Compound & Method & Remark & E$_{m}$(V_Rh) along [1$\bar{1}$0] [eV] & E$_{m}$(V_Rh) along [33$\bar{2}$] [eV] & Rh self-interstitial migration energy along [1$\bar{1}$0] [eV] & Rh self-interstitial migration energy along [33$\bar{2}$] [eV] \\
\hline
Rh self-diffusion along the Σ11 (113)[1-10] symmetric tilt grain boundary in fcc Rh & PBEsol & the same calculation in r2SCAN missed its lab check & 0.82 & 1.81 & 0.72 & 1.00 \\